DFT results

GaAlN2 (space group #156), +2.4% biaxial strain in the (10-10) plane by PBEsol on HSE06 bands with spin–orbit coupling → electron mobility averaged over all directions at room temperature 1271 cm²/Vs, average electron mobility in the strained plane at room temperature 1291 cm²/Vs, electron mobility perpendicular to the strained plane at room temperature 1231 cm²/Vs, 300 K hole mobility μ_p, avg. over crystal directions 97.24 cm²/Vs, μ_h (strain-plane average, 300 K) 38.79 cm²/Vs, hole mobility μ_⊥ at room temperature (perpendicular to the strain plane) 214.2 cm²/Vs; vs expt.: Al0.5Ga0.5N (alloy, P63mc): electron mobility 74 cm²/(V s) (film, 4.4e+18 carriers per cm³, n-type, Si-In co-doped); Al0.5Ga0.5N (alloy, wurtzite, P63mc): hole mobility 2.7 cm²/(V s) (film, 2.2e+17 carriers per cm³, p-type, Mg-doped, on AlN/sapphire template)
GaAl2BP4 (space group #25), at 1.5 GPa by PBEsol on HSE06 bands with spin–orbit coupling (remark: doubtful) → electron mobility averaged over all directions at room temperature 427.7 cm²/Vs
GaAlPAs (space group R3m), -1% uniaxial strain along [0001] by PBEsol on HSE06 bands with spin–orbit coupling → electron mobility averaged over all directions at room temperature 719.5 cm²/Vs, electron mobility parallel to the applied stress at room temperature 521.8 cm²/Vs, electron mobility μ_e at room temperature averaged over directions normal to the stress axis 818.4 cm²/Vs, 300 K hole mobility μ_p, avg. over crystal directions 222.6 cm²/Vs, longitudinal hole mobility μ_h (along the stress, T = 300 K) 335.8 cm²/Vs, 300 K mobility of holes averaged over directions perpendicular to the stress 166.0 cm²/Vs
GeSi3 (space group #63), -2.25% biaxial strain in the (001) plane by PBEsol on HSE06 bands with spin–orbit coupling (remark: doubtful) → electron mobility averaged over all directions at room temperature 678.6 cm²/Vs, average electron mobility in the strained plane at room temperature 285.5 cm²/Vs, electron mobility perpendicular to the strained plane at room temperature 1465 cm²/Vs, 300 K hole mobility μ_p, avg. over crystal directions 2013 cm²/Vs, μ_h (strain-plane average, 300 K) 2804 cm²/Vs, hole mobility μ_⊥ at room temperature (perpendicular to the strain plane) 430.2 cm²/Vs
zinc silicon nitride (space group #166), +1.5% uniaxial strain along [0001] by PBEsol on HSE06 bands with spin–orbit coupling (remark: doubtful) → electron mobility averaged over all directions at room temperature 110.7 cm²/Vs, electron mobility parallel to the applied stress at room temperature 123.2 cm²/Vs, electron mobility μ_e at room temperature averaged over directions normal to the stress axis 104.5 cm²/Vs
GaAl2P2Sb (space group #119) by PBEsol on HSE06 bands with spin–orbit coupling → electron mobility averaged over all directions at room temperature 360.3 cm²/Vs, in-plane (basal) electron mobility at room temperature 492.1 cm²/Vs, electron mobility (∥ c, 300 K) 96.71 cm²/Vs, electron mobility parallel to the applied stress at room temperature 96.71 cm²/Vs, electron mobility μ_e at room temperature averaged over directions normal to the stress axis 492.1 cm²/Vs, 300 K hole mobility μ_p, avg. over crystal directions 592.3 cm²/Vs
platinum disulfide (space group #186) by PBEsol on HSE06 bands with spin–orbit coupling → electron mobility averaged over all directions at room temperature 562.4 cm²/Vs, in-plane (basal) electron mobility at room temperature 588.6 cm²/Vs, electron mobility (∥ c, 300 K) 509.8 cm²/Vs, average electron mobility in the strained plane at room temperature 588.6 cm²/Vs, electron mobility perpendicular to the strained plane at room temperature 509.8 cm²/Vs, 300 K hole mobility μ_p, avg. over crystal directions 41.56 cm²/Vs
ScAl3N4 (space group #156), -2% biaxial strain in the (0001) plane by PBEsol on HSE06 bands with spin–orbit coupling → electron mobility averaged over all directions at room temperature 36.39 cm²/Vs, average electron mobility in the strained plane at room temperature 54.43 cm²/Vs, electron mobility perpendicular to the strained plane at room temperature 0.306 cm²/Vs, 300 K hole mobility μ_p, avg. over crystal directions 60.68 cm²/Vs, μ_h (strain-plane average, 300 K) 55.80 cm²/Vs, hole mobility μ_⊥ at room temperature (perpendicular to the strain plane) 70.44 cm²/Vs
CdZnS2 (space group #115), at 1 GPa by PBEsol on HSE06 bands with spin–orbit coupling → electron mobility averaged over all directions at room temperature 421.1 cm²/Vs, in-plane (basal) electron mobility at room temperature 421.3 cm²/Vs, electron mobility (∥ c, 300 K) 420.7 cm²/Vs, 300 K hole mobility μ_p, avg. over crystal directions 46.33 cm²/Vs, hole mobility in the ab plane at room temperature 47.57 cm²/Vs, c-axis hole mobility at room temperature 43.85 cm²/Vs
YScInN3 (space group #156), -1% biaxial strain in the (0001) plane by PBEsol on HSE06 bands with spin–orbit coupling → electron mobility averaged over all directions at room temperature 199.5 cm²/Vs, average electron mobility in the strained plane at room temperature 209.2 cm²/Vs, electron mobility perpendicular to the strained plane at room temperature 180.0 cm²/Vs
zinc blende beryllium selenide, +2.4% biaxial strain in the (111) plane by PBEsol on HSE06 bands with spin–orbit coupling → electron mobility averaged over all directions at room temperature 355.1 cm²/Vs, average electron mobility in the strained plane at room temperature 361.5 cm²/Vs, electron mobility perpendicular to the strained plane at room temperature 342.1 cm²/Vs, 300 K hole mobility μ_p, avg. over crystal directions 261.3 cm²/Vs, μ_h (strain-plane average, 300 K) 151.6 cm²/Vs, hole mobility μ_⊥ at room temperature (perpendicular to the strain plane) 480.7 cm²/Vs
Zr2N2Se (space group #164) by PBEsol on HSE06 bands with spin–orbit coupling → electron mobility averaged over all directions at room temperature 183.2 cm²/Vs, in-plane (basal) electron mobility at room temperature 217.9 cm²/Vs, electron mobility (∥ c, 300 K) 113.8 cm²/Vs, 300 K hole mobility μ_p, avg. over crystal directions 103.6 cm²/Vs, hole mobility in the ab plane at room temperature 128.5 cm²/Vs, c-axis hole mobility at room temperature 53.74 cm²/Vs
CdZnSSe (space group #25), +1.2% biaxial strain in the (001) plane by PBEsol on HSE06 bands with spin–orbit coupling → electron mobility averaged over all directions at room temperature 505.8 cm²/Vs, average electron mobility in the strained plane at room temperature 508.6 cm²/Vs, electron mobility perpendicular to the strained plane at room temperature 500.1 cm²/Vs, 300 K hole mobility μ_p, avg. over crystal directions 59.02 cm²/Vs, μ_h (strain-plane average, 300 K) 68.28 cm²/Vs, hole mobility μ_⊥ at room temperature (perpendicular to the strain plane) 40.52 cm²/Vs
GaAl3N4 (space group #12), -0.5% biaxial strain in the (001) plane by PBEsol on HSE06 bands with spin–orbit coupling → electron mobility averaged over all directions at room temperature 547.8 cm²/Vs, average electron mobility in the strained plane at room temperature 484.8 cm²/Vs, electron mobility perpendicular to the strained plane at room temperature 673.7 cm²/Vs; vs expt.: Al0.75Ga0.25N (alloy, P63mc): electron mobility 23.3 cm²/(V s) (film, 8.1e+18 carriers per cm³, n-type, Si-doped)
K2PtSe2 (space group #71) by PBEsol on HSE06 bands with spin–orbit coupling → electron mobility averaged over all directions at room temperature 19.33 cm²/Vs
GeSiC2 (space group P-6m2), +1% uniaxial strain along [11-20] by PBEsol on HSE06 bands with spin–orbit coupling → electron mobility averaged over all directions at room temperature 186.2 cm²/Vs, electron mobility parallel to the applied stress at room temperature 244.8 cm²/Vs, electron mobility μ_e at room temperature averaged over directions normal to the stress axis 156.8 cm²/Vs, 300 K hole mobility μ_p, avg. over crystal directions 62.09 cm²/Vs, longitudinal hole mobility μ_h (along the stress, T = 300 K) 88.71 cm²/Vs, 300 K mobility of holes averaged over directions perpendicular to the stress 48.78 cm²/Vs